Task: estimate the r2SCAN+U result for Ba$_2$FeO$_3$F (space group P4/nmm, tetragonal).
Answer: bulk modulus divided by modulus of rigidity 2.18, longitudinal sound velocity v$_L$ 5.04 km s⁻¹, transverse speed of sound 2.69 km s⁻¹, average acoustic velocity 3.01 km s⁻¹, θ$_{Debye}$ 356 K and minimum lattice thermal conductivity 0.92 W/m-K

Q: What does DFT (r2SCAN) give for TiVRh (space group Cmmm)?
A: The DOS at the Fermi level is 0.53 per eV per atom.

Task: estimate the r2SCAN+rVV10 result for potassium thallium cadmium bromide (KTlCdBr$_4$) (space group P2$_1$/m, monoclinic).
Answer: average QTAIM atomic volume of K 22.1 Å^3, average QTAIM atomic volume of Tl 32.1 Å^3, average QTAIM atomic volume of Cd 20.4 Å^3 and average QTAIM atomic volume of Br 40.6 Å^3

Q: What does r2SCAN+SOC give for Co$_5$Ni$_2$Rh$_2$ intermetallic (space group P-1, triclinic)?
A: The anisotropy constant K is 0.29 MJ/m³, the magnetocrystalline anisotropy energy is 0.027 meV per magnetic atom, the anisotropy field is 0.51 T, the magnetic hardness parameter κ is 0.42, the upper bound on (BH)_max is 376 kJ/m³ and the spin magnetization is 1.43 T.